First-principles data

* chlorinated α-Al2O3(0001), with 5.1 terminal Cl and 5.1 bridging OH per nm², surface Al atom (bonded to 3 O and Cl; 2.1 Å below the surface's top heavy atom; one of 7 alike): HSE06 ΔSCF on r²SCAN+rVV10 geometries (remark: its lab check passed, but had no case like this; its calibration, in a metal, may not carry over) Al 2p3/2 ionization potential (IP, relative to vacuum, aligned to one experimental line) 81.18 eV
* bare RuAl(110), surface Al atom (bonded to 6 Ru and 4 Al, and to Al of the adsorbate; 0.1 Å below the adsorbate-free surface's top heavy atom) beside intact adsorbed Al(NMe2)3, coverage 1.00 per nm²: PBEsol ΔSCF on r²SCAN+rVV10 geometries (remark: its lab check passed, but had no case like this; its calibration, in a metal, may not carry over) Al 2p3/2 core-level binding energy (CLBE, Fermi-level reference, aligned to one measured peak) 71.86 eV
* AlN(10-10) (clean surface), surface Al atom (bonded to 3 N, and to N of the adsorbate; 0.1 Å below the adsorbate-free surface's top heavy atom) beside intact adsorbed aniline, surface coverage 1.08 nm⁻²: r²SCAN ΔSCF on r²SCAN+rVV10 geometries (remark: its lab check passed, but had no case like this; its calibration, in a metal, may not carry over) BE(Al 2p3/2) relative to E_vac of the surface prior to adsorption (single-line experimental calibration) 77.86 eV
* bare NiAl(110), surface Al atom (bonded to 6 Ni and 4 Al, and to C of the adsorbate; level with the adsorbate-free surface's top heavy atom) beside reacted ZnMe2 (split into CH3Zn (on Al and Ni) and CH3 (on Al and Ni)), coverage 1.08 per nm²: r²SCAN ΔSCF on r²SCAN+rVV10 geometries (remark: its lab check passed, but had no case like this; its calibration, in a metal, may not carry over; other products may be lower) Al 2p3/2 core-level binding energy (CLBE, Fermi-level reference, aligned to one measured peak) 72.72 eV